Simulation summary

crystal	symmetry	case	method	remark	result
YZr4O9	P1	at 5 GPa	DFT-PBEsol	-	density of electronic states g(E) within roughly 0.4 eV on either side of the Fermi level 0.284 states/eV per atom
Ag3Al	Pm-3m	on the lattice of Ag3In	DFT (r2SCAN)	-	mean nearest-neighbor separation 2.962 angstrom; average distance from the Al site to its 12 nearest neighbors 2.962 angstrom
LaPdSi	I41md	+2.25% uniaxial strain along [110], other dimensions held	r²SCAN+SOC	-	density of electronic states g(E) within roughly 0.2 eV on either side of the Fermi level 0.587 states/eV per atom; energy relative to the unstrained structure 4.590 meV atom⁻¹; uniaxial tensile stress (negative in compression) 2.880 GPa
KHS	P2_1/m	-	rSCAN	-	theoretical direct band gap 3.746 eV
HfTiZn	P4/nmm	-	MS-PBEl	-	cell volume per atom 18.0 Å³/atom
Sn4S5	I4/m	-	optB88-vdW	-	E_form -0.53 eV atom⁻¹
Sn3Si7	I-4m2	at 0.5 GPa	LAK	-	theoretical bandgap energy 0.00 eV
RbAuF6	R-3	-	hybrid DFT (HSE06)	-	theoretical direct band gap 4.517 eV
YO2	C2/m	-	r²SCAN+D3(BJ)-ATM	-	theoretical bandgap energy 4.37 eV
Zn3CoN	P4/mmm	+1% uniaxial strain along [001]	SevenNet-0 (machine-learned potential)	-	energy relative to the unstrained structure 0.621 meV atom⁻¹; uniaxial tensile stress (negative in compression) 1.631 GPa
Rh4NiIrAl6	I4/mmm	-	hybrid DFT (HSE06)	-	theoretical bandgap energy 0.00 eV
VWCN	Pm	-	hybrid DFT (HSE06)	doubtful: it includes the strain energy of another functional's geometry	E_form -0.62 eV atom⁻¹